monoclinic scandium aluminate [C2/m, No. 12], (1 0 0) surface, 12.5-Å-thick slab by DFT (PBE) => surface formation energy 0.51 J/m^2
MoS2, sheet by HSE06@PBE => calculated VBM–CBM gap 2.33 eV